crystal  symmetry  method  result
orthorhombic Lu$_2$Mn$_6$O$_9$  Cmc2$_1$  r2SCAN+U  calculated least direct gap 2.33 eV
monoclinic Na$_2$Ca$_2$Cu$_5$O$_{10}$  C2/m  r²SCAN  energy of formation -1.43 eV per atom
monoclinic Mg(ClO$_4$)$_2$·4H$_2$O  C2/m  r²SCAN  electronic permittivity by r2SCAN 2.25
tetragonal Ta$_3$Ni$_4$Rh$_2$Ga$_3$  I4/mmm  r²SCAN  density 12.17 g/cm³; cohesive energy 5.63 eV/atom; states at Fermi level 0.44 per eV per atom